Si-I, copper–tin complex (Cu_{i}–Sn_{Si}), charge 0, spin 1/2, about C2v symmetry, nucleus: Si with 4 Si at 2.36 to 2.38 Å and 1 Cu at 2.77 Å, 2.77 Å from the atom with the most spin by r2SCAN on HSE06 geometries (remark: probably depends on the cell's size; the isotropic part lacks core polarization) → ²⁹Si isotropic hyperfine coupling constant -26.5 MHz, ²⁹Si dipolar hyperfine coupling T (A∥ = a_iso + 2T) -0.41 MHz
SiH2I2(a) → SiHI2(a) + H(a) on Si-terminated NbSi2(10-12) predosed to a coverage of 5.2 I atoms/nm², 1.53 nm² of surface per periodic cell by rev-vdW-DF2 (remark: not checked against measurements; the surface itself rearranges) → ΔE_r (each adsorbed species calculated separately) -0.17 eV
In-Zn-O in the amorphous phase (In:Zn at. ratio 2:1), Zn atom (bonded to 4 O; 3.94 Å from the defect) at an O vacancy holding one H (charge +1; as H on metal; the missing O was bonded to 3 In and 1 Zn; nearest metals In at 2.3 Å, In at 2.4 Å, In at 2.4 Å, Zn at 2.7 Å and In at 2.9 Å) by LAK on r2SCAN geometries (remark: such values missed their lab check; a learned potential made the glass; the structure isn't a minimum in HSE06; includes a lasting rearrangement of the glass) → ⁶⁷Zn quadrupole coupling constant (C_Q) 45.9 MHz
OH-terminated α-cristobalite SiO2(101) with 4.9 OH nm⁻² as single silanols, reaction Ga-O-H* + SiH3(NiPr2) → Ga-O-SiH3* + HNiPr2 (next cycle's ligand exchange; following O-H* + GaMe3 → O-GaMe2* + CH4 and then O-GaMe2* + H2O → O-GaMe(OH)* + CH4 and then O-GaMe(OH)* + H2O → O-Ga(OH)2* + CH4; the grafted Ga is bonded to one O and one OH of the surface), calculated in a cell of 1.63 square nanometers by rev-vdW-DF2//r2SCAN+rVV10 (remark: r2SCAN+rVV10 missed its lab check on barriers; a barrierless path may exist; the reference surface relaxed to a lower form; the starting fragment isn't quite the equation's) → activation energy from an intermediate 0.79 eV, barrier height measured from the separated reactants -0.23 eV, reverse activation barrier E_a,r with respect to the adsorbed products 0.66 eV, overall barrier for reaction and desorption, taken as the largest uphill energy difference from any earlier to any later state 0.79 eV
gallium and phosphorus co-doped tetragonal-phase Hf0.5Zr0.5O2 (P42/nmc), at 3.12% and 3.12% of cation sites, respectively, unstressed, disorder represented by a single Hf15Zr15GaPO64 quasirandom cell by HSE06 on r2SCAN+rVV10 geometries (remark: the same calculation in r2SCAN+rVV10 missed its lab check) → energy referenced to the polar Pca21 structure -26.5 meV per formula unit
Zn/α-Al2O3(0001) (single adatom, clean surface) by transition-state theory on HSE06//r2SCAN+rVV10 with r2SCAN+rVV10's prefactor (remark: the same calculation in r2SCAN+rVV10 missed its lab check on barriers) → hopping rate per path in the easiest direction at 25 °C 1e+11 s⁻¹
amorphous In-Ga oxide (In:Ga = 1:1), O atom (bonded to 2 In and 1 Ga; 3.80 Å from the defect) at an O vacancy holding one H (charge +1; as H on metal; the missing O was bonded to 3 Ga; nearest metals Ga at 1.7 Å, Ga at 2.0 Å, Ga at 2.3 Å, Ga at 3.3 Å and In at 3.5 Å) by LAK on r2SCAN geometries (remark: such values missed their lab check; a learned potential made the glass) → C_Q(¹⁷O) 4.60 MHz
O_i point defect near the interface of a-ZrO2 on a-Al2O3, 1.2 Å into the amorphous Al2O3 layer from interface #2, charge-0 geometry bonded to 1 Al + 1 O + 1 Zr, charge--2 geometry bonded to 2 Al + 1 Zr by HSE06 (remark: one site in one model; shallow levels aren't counted; the defect moves or rebonds away from this site; its depth differs with its charge) → stable charge state q at E_F = E_V (amorphous ZrO2) 0.00 e, stable charge state at the CBM of amorphous ZrO2 -2 e
Zn_2 on β-Si3N4(10-10) (4.5 NH2 nm⁻² and 4.5 NH nm⁻²), most stable cluster geometry obtained, surface reaction not included by r2SCAN+rVV10 (remark: this method missed its lab check) → average adatom–adatom binding energy per atom of the cluster, isolated-adatom reference (positive = attractive) 0.07 eV, binding energy of one atom to the rest of the adsorbed cluster, relative to an isolated adatom (positive if bound) 0.14 eV, formation energy per atom relative to the bulk metal 1.38 eV, cluster binding energy per atom with respect to atoms in vacuum (> 0 if bound) 0.31 eV
interstitial H near the interface of pseudomorphic Si on Si0.75Ge0.25(001), 4.1 Å from interface 1 into the Si, q = +1: bonded to 2 Si, q = -1: bonded to 1 Si by HSE06 (remark: one site in one model) → total spin magnetic moment (q = 0) 1 μB, length of the shortest bond formed by the H atom, with Si, charge state 0 1.633 Å, IAO atomic charge of H for the defect in charge state 0 -0.11 e, Hirshfeld spin population of the most spin-polarized atom, Si, charge state 0 0.18 μB
amorphous In-Ga-Zn-O (In:Ga:Zn = 2:1:3), O atom (bonded to 1 In, 1 Ga and 2 Zn; 2.89 Å from the defect) at an O vacancy holding one H (charge +1; as H on metal; the missing O was bonded to 3 In and 1 Zn; nearest metals In at 2.0 Å, Zn at 2.3 Å, In at 2.4 Å, In at 2.5 Å and Zn at 2.8 Å) by r2SCAN (remark: such values missed their lab check; a learned potential made the glass) → C_Q(¹⁷O) -2.35 MHz, electric-field-gradient (EFG) asymmetry η 0.42
Li adatom on a free-standing 1H-MoS2 monolayer with a single top-side S vacancy, biaxially stretched by 6% by RPBE on r2SCAN+rVV10 geometries (remark: not checked against measurements) → out-of-plane diffusion barrier across the sheet from the top side, from the landing site 2.37 eV, bottom-to-top penetration barrier (E_b) from the as-landed adsorbed state 2.48 eV
Mo [Im-3m, no. 229], Cl_Mo–F_Mo pair (with F off-center), supercell size: 108 sites by PBEsol on rescaled r2SCAN geometries (remark: not checked against measurements; may include binding to the vacancy beside F; the two sharing one site, which wasn't tried, may be lower; the interaction reaches far, so further shells and periodic images may matter; only an order of magnitude, with no vibrational entropy) → log₁₀ K_pair at 100 °C (dilute-limit equilibrium ratio of pair concentration to the product of isolated-solute concentrations, all per host atom) 20.8, log₁₀ K_pair at 400 °C (dilute-limit equilibrium ratio of pair concentration to the product of isolated-solute concentrations, all per host atom) 11.4
Ti_i in amorphous Al3O3N, charge +1, Fermi level at the gap centre, ⟨lowest-energy site⟩ averaged over the simulation cells by r2SCAN+rVV10 on r2SCAN geometries (remark: not checked against measurements; a learned potential made the glass; charge or spin leaves the guest in some cells) → insertion energy relative to bulk Ti 0.54 eV, insertion energy relative to an isolated Ti atom -4.33 eV
ZrHfO4 [Pc, no. 7], tungsten–fluorine complex (W_{Hf}–F_{O}), polar orthorhombic phase, Hf and Zr in alternate (001) planes, charge +1, spin 1, on the O site with 2 Hf and 1 Zr at a mean 2.11 Å, about C1 symmetry, nucleus: Zr with 7 O at 2.03 to 2.29 Å, 3.38 Å from the atom with the most spin by PBEsol on HSE06 geometries (remark: not checked against measurements) → ⁹¹Zr quadrupole coupling constant C_Q 22.5 MHz
LaF3 (0001) surface, ligand transfer F* + Zn(CH3)2 → CH3* + ZnF(CH3), which hands CH3 to a top La atom (originally bonded to 9 F), simulation cell with a 1.33 nm² cross-section parallel to the surface by ωB97M-V//r2SCAN+rVV10 (remark: not checked against measurements) → binding energy of the reactant on the surface before reaction (negative if bound) -0.74 eV, reaction energy from the separated reactants to the adsorbed products, before desorption 0.98 eV
magnesium at the coincidence-lattice interface of iridium (111) with the oxygen-terminated (0001) face of α-quartz SiO2, solute coverage 1 atom per 0.83 nm², 13:4 coincidence cell, 13.9° rotation, SiO2 strained -0.4% and -0.4% by PBEsol (remark: the same calculation in r2SCAN missed its lab check; an idealized interface, with no sites tried inside the SiO2; the partner has distorted; a lower, rearranged form isn't counted; the fracture surfaces are metastable; the bare oxygen-rich face may have a lower form) → Δ(2γ_int) per solute atom in the Rice-Wang model, solute on the Ir fracture surface (negative = embrittling) 1.70 eV
N2O adsorbed on Ir(111) precovered with 2.5 Me-amd per nm², 1.61 nm² cell, Me-amd: N,N'-dimethylacetamidinate by rev-vdW-DF2 → net atoms-in-molecules (AIM) charge of the adsorbate -0.86 e, adsorption-induced work function shift Δφ 0.20 eV, highest unscaled harmonic adsorbate frequency ω_max 1494 cm-1
m-HfO2, zirconium–strontium complex (Zr_{Hf}–Sr_{Hf}), charge -1, spin 1/2, about C1 symmetry, nucleus: O with 2 Hf at 2.03 to 2.10 Å, 1 O at 2.09 Å and 1 Sr at 2.37 Å, with the most spin by r2SCAN on HSE06 geometries (remark: in a test radical the isotropic part was over 25% off the all-electron value) → isotropic hyperfine parameter a for ¹⁷O -81.8 MHz, uniaxial hyperfine constant b of the oxygen-17 nucleus (A∥ = a + 2b) -87.4 MHz
H diffusion along the coincidence interface of Ir(111) with TiN(001), 16:11 supercell match, relative rotation 4.3°, with the strain (3.6% and 0.3%) applied to TiN by PBEsol (remark: the same calculation in r2SCAN missed its lab check; an idealized interface) → energy of substitutional H relative to the lowest-energy H configuration there 0.98 eV, energy of interstitial H above the most favourable H configuration there 0.00 eV
CH3OH* → CH3* + OH* on Ru(10-15) precovered with 8.9 O atoms/nm², 1.35 nm² of surface per periodic cell by RPBE//rev-vdW-DF2 (remark: the search may have missed a lower arrangement of the layer) → energy barrier for the surface reaction from the adsorbed initial state 1.82 eV, transition-state energy referenced to the vapor-phase reactant 1.45 eV, transition-state energy relative to that on the clean surface, both referenced to the gas phase 0.55 eV
gaseous GeCl3(NMe2), name: trichloro(dimethylamino)germane by binary-encounter-Bethe (BEB) theory on G0W0 levels//ωB97X-D3(BJ) (remark: not checked against measurements) → 10 eV total electron ionisation (EI) cross-section 0.0568 Å², 12 eV total electron ionisation (EI) cross-section 0.339 Å², 15 eV total electron ionisation (EI) cross-section 2.59 Å², 20 eV total electron ionisation (EI) cross-section 7.58 Å², 30 eV total electron ionisation (EI) cross-section 14.6 Å², 50 eV total electron ionisation (EI) cross-section 20.2 Å²
interstitial O near the interface of SiO2 on the polar faces of Al0.25Ga0.75N, 5.1 Å into the Al0.25Ga0.75N from interface 2, the N face, (000-1), of Al0.25Ga0.75N against SiO2, bonded to 2 Al + 2 Ga at charge +2, bonded to 3 Al at charge -2 by HSE06 (remark: one site in one model; the defect moves or rebonds away from this site; this method missed its lab check) → isotropic HFCC (14N) of the atom with the largest spin population, charge state +1 21.9 MHz
surface-mediated loss of the CH3CH(CH2)O ligand, Ti(CH3CH(CH2)O)* → Ti* + CH3CH(CH2)O*, on Si/Ti-terminated Ti5Si3(0001) by RPBE//rev-vdW-DF2 (remark: this method puts whole depositions too far uphill; the program warned about an electronic state) → ΔE_r (each adsorbed species calculated separately) 0.53 eV